[DD-r²SCAN] InP (indium(III) phosphide), arsenic–vacancy defect pair (As_P–V_P), most stable configuration on the diffusion path (remark: a rival form or path lies close; the same calculation in r2SCAN missed its lab check): lowest principal value of the elastic dipole (positive if it expands the crystal) (charge -1, Fermi level at the valence band top) = -12.9 eV, middle principal value of the elastic dipole (positive if it expands the crystal) (charge -1, Fermi level at the valence band top) = -12.9 eV, highest principal value of the elastic dipole (positive if it expands the crystal) (charge -1, Fermi level at the valence band top) = -1.1 eV
[r2SCAN] tetragonal rutile SnO2, Re on Sn's site, net spin 0 μB at charge +3 and 1 μB at charge +2 (remark: one charge would lose its carrier to a band; this method missed its lab check): transition level above valence band (+3/+2) = -0.19 eV, transition level below conduction band (+3/+2) = 1.96 eV
[LAK with a full core hole on r²SCAN geometries] amorphous In-Ga-Zn-O (In:Ga:Zn = 1:2:1), O atom (of those within 4 Å) whose 1s level changes most at an O vacancy (charge +2) (remark: such values missed their lab check; a learned potential made the glass; some sites aren't minima in HSE06; some sites include a lasting rearrangement of the glass): onset of the O K-edge absorption (where the cross-section reaches 0.25 Mb, with 1 eV broadening, calibrated to ZnO's measured peak, mean over the 3 sites where it's bonded to 3 Ga) = 532.26 eV, onset of the O K-edge absorption (where the cross-section reaches 0.25 Mb, with 1 eV broadening, calibrated to ZnO's measured peak, mean over the 3 sites where it's bonded to 2 In and 1 Ga) = 531.38 eV, onset of the O K-edge absorption (where the cross-section reaches 0.25 Mb, with 1 eV broadening, calibrated to ZnO's measured peak, mean over the 3 sites where it's bonded to 1 In and 2 Ga) = 532.00 eV, onset of the O K-edge absorption (where the cross-section reaches 0.25 Mb, with 1 eV broadening, calibrated to ZnO's measured peak, mean over the 4 sites where it's bonded to 1 In, 2 Ga and 1 Zn) = 532.09 eV, centroid of the O K-edge absorption (over 528 to 548 eV, with 1 eV broadening, calibrated to ZnO's measured peak, mean over 34 sites) = 538.47 eV, centroid of the O K-edge absorption (over 528 to 548 eV, with 1 eV broadening, calibrated to ZnO's measured peak, lowest of 34 sites) = 538.09 eV
[r2SCAN] amorphous gallium zinc oxide with an atomic Ga:Zn ratio of 1:1, O atom (bonded to 2 Ga and 1 Zn; 3.07 Å from the defect) at an O vacancy holding one H (charge +1; as H on metal; the missing O was bonded to 2 Ga and 1 Zn; nearest metals Ga at 1.8 Å, Ga at 2.7 Å, Zn at 3.0 Å, Zn at 3.5 Å and Ga at 3.6 Å) (remark: not checked against measurements; a learned potential made the glass; without the cell's charged background, about 0.2 eV higher per unit of positive charge; with the core hole its sign may differ): initial-state O 1s binding-energy shift (relative to its element's mean in the defect-free film) = 0.76 eV, initial-state O 1s binding-energy shift (relative to the same atom without the defect) = 0.22 eV
[DD-PBE0 on HSE06 geometries] AlN (aluminium nitride), gallium–nitrogen defect pair (Ga_Al–Nᵢ), charge +2, spin 1/2, about C1 symmetry, nucleus: Al with 4 N at 1.83 to 2.00 Å, 2.48 Å from the atom with the most spin (remark: the isotropic part lacks core polarization): isotropic ²⁷Al hyperfine coupling a = 26.6 MHz, axial ²⁷Al hyperfine coupling b (A∥ = a + 2b) = 5.12 MHz
[r²SCAN on r²SCAN+rVV10 geometries] a-Si:H with 10 at.% H (H₁₂Si₁₀₈ model), reaction Si-Si + HCl → Si-Cl + H-Si of one molecule with one Si-Si bond, mean of representative bonds, n = 2 (remark: barely checked against measurements; a learned potential made the glass; some cells of the glass have a lower form; probably about 0.2 eV too low, to judge by coupled cluster on molecules; many such bonds gave no path; the molecule may have easier ways to react; at some sites the attacked bond doesn't fully break): transition-state energy (relative to the free gas and the empty glass) = 1.10 eV
[PBEsol on r²SCAN+rVV10 geometries] freestanding (001)-oriented tetragonal HfO₂ (P42/nmc) thin film with a thickness of 6 cation layers, (a, b, c) = (3.6, 3.6, 5.2) Å for indexing, 2:1 F-for-O exchange on both faces, 1 O replaced per face per 25 Å² cell (remark: not checked against measurements; the film left that phase as it relaxed, and what it became depends on the search; the bare film is only metastable): energy change from the bare film (per O replaced by 2 F, taking up HF and giving off H2O, negative if favorable) = -2.819 eV
[r²SCAN+rVV10] MFM capacitor at V = 0 (film: Pca21 HfO₂ (001), both electrodes: W (110)), 8 cation planes thick, bcc W strained to fit the film, abrupt single-domain model, polarization counted from cubic fluorite, with 1/2 O removed and 1/2 N added for each outermost cation at its top interface, polarized away from the top interface, planes counted from the interface that the polarization points away from (remark: not checked against measurements): density of states at the Fermi level in cation plane 7 = 0.0085 per eV per cation, density of states at the Fermi level in cation plane 8 = 0.24 per eV per cation
[HISS] N vacancy near the interface of SiO2 on Si3N4 (model 2), a-Si₃N₄, 4.9 Å from interface 2, 3-Si-bonded site, EF at a-Si₃N₄ VBM, chemical potential from the N₂ molecule (remark: one site in one model; its rebonding leaves an atom further out short of a bond; not checked against measurements): formation energy (charge +3) = -2.45 eV
[HSE06] alpha-aluminium oxide (R3̄c, No. 167), zinc–zinc defect pair (Zn_Al–Zn_Al), minimum-energy configuration at every charge state (remark: its two charges lie on unlike sites or axes; not checked against measurements): transition level above valence band (0/-1) = 1.01 eV, pressure coefficient of the transition level's height above the valence band (0/-1) = -1 meV/GPa, pressure coefficient of the transition level's depth below the conduction band (0/-1) = 52 meV/GPa
[PBEsol on HSE06 geometries] hafnon (hafnium orthosilicate), aluminum–fluorine defect pair (Al_Si–F_O), charge +1, spin 1/2, about C1 symmetry, nucleus: Al with 3 O at 1.68 to 1.79 Å and 1 F at 1.73 Å, part of the defect, 1.79 Å from the atom with the most spin (remark: the isotropic part lacks core polarization): isotropic ²⁷Al hyperfine coupling a = -16.6 MHz, axial ²⁷Al hyperfine coupling b (A∥ = a + 2b) = 0.76 MHz
[HISS] V_O defect in amorphous In-Ga-Zn oxide, In/Ga/Zn = 3/1/1, 168-atom supercell, sample 7 (remark: a learned potential made the glass; not checked against measurements; corrected for the glass's own relaxation): long-range migration barrier from the deepest site (charge +2) = 1.29 eV
[PBEsol] bare Mo(110), band of the C-O stretch of O bonded to C and three Mo (one mode per cell) at the reacting site after the step W(CO)6 → W(CO)5* + CO*, 1.1 nm² cell (remark: such values missed their lab check in r2SCAN+rVV10; the product may have lower forms): harmonic wavenumber = 1047 cm-1
[r2SCAN] amorphous gallium zinc oxide with an atomic Ga:Zn ratio of 1:5, O atom (bonded to 1 Ga and 3 Zn; 2.88 Å from the defect) at an O vacancy holding two H (charge 0; as two H on metals; the missing O was bonded to 1 Ga and 3 Zn; nearest metals Ga at 1.8 Å, Zn at 2.0 Å, Zn at 2.7 Å, Zn at 2.8 Å and Zn at 3.1 Å) (remark: not checked against measurements; a learned potential made the glass; with the core hole its sign may differ): initial-state O 1s binding-energy shift (relative to its element's mean in the defect-free film) = 0.54 eV, initial-state O 1s binding-energy shift (relative to the same atom without the defect) = 0.06 eV
[r²SCAN on HSE06 geometries] zinc-blende Si₀.₅Ge₀.₅ (F4̄3m, No. 216), gallium–vacancy defect pair (Ga_Si–V_Si), an ordered alloy, charge 0, spin 1/2, about C1 symmetry, nucleus: Ge with 3 Si at 2.42 to 2.51 Å, 3.71 Å from the atom with the most spin (remark: rough, as it's sensitive to the k-mesh; the isotropic part lacks core polarization): isotropic ⁷³Ge hyperfine coupling a = -21.2 MHz, axial ⁷³Ge hyperfine coupling b (A∥ = a + 2b) = -1.45 MHz
[ωB97M-V//ωB97X-D3(BJ)] the reactant complex of the gas-phase protolysis W(CH3)5(NH2) + NH3 → W(CH3)4(NH2)2 + CH4, singlet (remark: not checked against measurements): enthalpy at 298 K relative to the separated reactants = -42.9 kJ/mol